Computed values

GeSi2 (Cm), neutral Ge-on-Si antisite (site 2 of 8), 24-atom cell, Si-rich / RPBE (remark: doubtful: it includes the strain energy of another functional's geometry) / defect formation energy: 0.01 eV
PdCoOSe (R3m, #160), (11-20) surface, 4.8 Å thick film / PET-MAD-S 1.6 (machine-learned potential) / surface energy: 0.84 J m-2
Fe2As (P4/nmm, #129), nickel substitutional on iron (12-fold site), sublattice concentration 1/16 / SevenNet-l3i5 (machine-learned potential) / substitution energy: 0.10 eV
costibite CoSbS (Pmn21, #31), (100) surface, 8.9 Å thick film / PBE / near-Fermi-level density of states (DOS, window half-width ≈ 0.2 eV): 0.669 states/eV per atom
TiNi2Al3 (P-3m1), neutral Al-on-Ni antisite, 24-atom cell / PBE / average outward movement of the atoms coordinating the defect site: 0.060 Å / maximum host-atom displacement: 0.137 Å
ZrSi2 (Fddd, #70), (110) surface, 11.0 Å thick film / rev-vdW-DF2 (remark: doubtful: it includes the strain energy of another functional's geometry) / surface energy: 2.23 J m-2
SnPb3Se4 (Pm-3m), neutral Sn-on-Se antisite (next to 4 Pb and 2 Sn), 32-atom cell / r2SCAN / computed E_gap (HOMO-LUMO): 0.000 eV
RuNiSi2 (P21, #4), (100) surface, 4.6 Å thick film / PBEsol / work function Φ: 4.55 eV